Formula, Space group, Theory, Shear modulus [GPa], Young's modulus [GPa]
ZnWN2, P63/mmc, DFT-r2SCAN, 126, 330